Formula  Symmetry  Theory  Remark  First plasmon energy E_p (best-conducting or mean polarisation) [eV]
hexagonal Zn3Cu2Li19Si8  P-6m2  r²SCAN, for the best-conducting or the mean polarisation  above a zero of ε1 at 1.80 eV that is too damped to count  13.83